Computed values

Calculations on interstitial O in amorphous In-Ga-Zn-O with an In:Ga:Zn atomic ratio of 2:3:1 with HISS (remark: a learned potential made the glass; not checked against measurements; it may sooner change its charge at most sites; a lower hop is often missed) yield a standard deviation over sites of the lowest single-hop barrier (charge 0, the O-O bond passes to another pair of O) of 0.28 eV.
With r2SCAN, we obtain for hydrogen interstitial defect in a-In-Ta-O, In/Ta = 5/1 (remark: a learned potential made the glass; not checked against measurements) a σ(Em,min) over sites, proton hop to another O, q = +1 of 0.25 eV.
With HSE06, we obtain for an O vacancy in amorphous In-Si-Zn oxide (In:Si:Zn = 3:1:2) (remark: a learned potential made the glass; not checked against measurements) a σ(Em,min) over sites, single vacancy hop, q = +2 of 0.37 eV.
Calculations on interstitial H in amorphous In-Si oxide (In:Si = 14:1) with HSE06 (relaxed in HSE06) (remark: a learned potential made the glass; not checked against measurements) yield a σ(Em,min) over sites, proton hop to another O, q = +1 of 0.14 eV.
With r2SCAN, we obtain for F_O in amorphous In-Ga-Zn-O (In:Ga:Zn = 3:2:1) (remark: a learned potential made the glass; not checked against measurements; a lower hop is often missed; one hop doesn't show how mobile it is) a σ(Ea) over sites, lowest single hop of F, q = +1 of 0.48 eV.
With HISS, we obtain for hydrogen interstitial defect in a-Ga-Sn-O, Ga/Sn = 1/1 (remark: a learned potential made the glass; not checked against measurements; in r2SCAN it would probably ionise first at some sites) a σ(Ea,min) over sites for a single metal-to-metal H hop, q = -1 of 0.69 eV.
With HSE06, we obtain for interstitial H in amorphous Sn-Zn oxide (Sn:Zn = 1:1) (remark: a learned potential made the glass; not checked against measurements; only 5 of 18 sites gave a value; in r2SCAN it would probably ionise first at most sites; a larger cell would probably lower r2SCAN's barrier at some sites) a standard deviation over sites of the lowest single-hop barrier, charge -1, from H on metal to a hydroxyl of 0.25 eV.
With r2SCAN, we obtain for interstitial O in amorphous Ga2O3 (remark: a learned potential made the glass; not checked against measurements; it may sooner change its charge at most sites; a lower hop is often missed) a standard deviation over sites of the lowest single-hop barrier (charge 0, the O-O bond passes to another pair of O) of 0.24 eV.
Calculations on oxygen interstitial defect in a-Ga-Zn-O, Ga/Zn = 5/1 with DD-PBE0 (remark: a learned potential made the glass; not checked against measurements; a lower hop is often missed) yield a standard deviation over sites of the lowest single-hop barrier (charge -2, the spare oxide ion moves on) of 0.34 eV.
With HSE06 (relaxed in HSE06), we obtain for fluorine incorporated in place of oxygen in an amorphous In-Ga-O network (In-to-Ga ratio of 1 to 5) (remark: a learned potential made the glass; not checked against measurements; a lower hop is often missed; one hop doesn't show how mobile it is) a σ(Ea) over sites, lowest single hop of F, q = +1 of 0.64 eV.
Calculations on hydrogen interstitial defect in a-In-W-O, In/W = 5/1 with HSE06 (remark: a learned potential made the glass; not checked against measurements; in r2SCAN it would probably ionise first at some sites) yield a standard deviation over sites of the lowest single-hop barrier, charge -1, from H on metal to a hydroxyl of 0.41 eV and a σ(Ea,min) over sites for a single metal-to-metal H hop, q = -1 of 0.23 eV.
Calculations on interstitial F in amorphous In-Ga-Zn-O with an In:Ga:Zn atomic ratio of 3:1:2 with DD-PBE0 (remark: a learned potential made the glass; not checked against measurements; a lower hop is often missed; one hop doesn't show how mobile it is) yield a σ(Ea) over sites, lowest single hop of F, q = -1 of 0.46 eV.
With HSE06, we obtain for hydrogen-occupied oxygen vacancy (one H) in a-In-Sn-Zn-O, metal atomic ratio In:Sn:Zn = 3:1:2 (remark: a learned potential made the glass; not checked against measurements; only 6 of 12 sites gave a value; in r2SCAN it would probably ionise first at some sites) a σ(Ea,min) over sites for a single metal-to-metal H hop, q = +1 of 0.59 eV.
Calculations on interstitial Cl in amorphous InGaZnO4 (cooled at 270 K/ps) with DD-PBE0 (remark: a learned potential made the glass; not checked against measurements; a lower hop is often missed; one hop doesn't show how mobile it is) yield a σ(Ea) over sites, lowest single hop of Cl, q = -1 of 0.52 eV.
With DD-PBE0, we obtain for hydrogen interstitial defect in a-In-Si-O, In/Si = 5/1 (remark: a learned potential made the glass; not checked against measurements; in r2SCAN it would probably ionise first at some sites) a σ(Ea,min) over sites for a single metal-to-metal H hop, q = -1 of 0.23 eV.
With HSE06 (relaxed in HSE06), we obtain for interstitial H in amorphous In-Al-Zn-O with an In:Al:Zn atomic ratio of 3:1:2 (remark: a learned potential made the glass; not checked against measurements; in r2SCAN it would probably ionise first at some sites) a σ(Ea,min) over sites for a single metal-to-metal H hop, q = -1 of 0.39 eV.
Calculations on V_O in a-In-Al-O (In:Al = 2:1) with HSE06 (relaxed in HSE06) (remark: a learned potential made the glass; not checked against measurements) yield a σ(Em,min) over sites, single vacancy hop, q = +2 of 0.29 eV.
Calculations on F_O in amorphous In-Ga-Zn-O (In:Ga:Zn = 3:1:1) with DD-PBE0 (remark: a learned potential made the glass; not checked against measurements; a lower hop is often missed; one hop doesn't show how mobile it is) yield a σ(Ea) over sites, lowest single hop of F, q = +1 of 0.71 eV.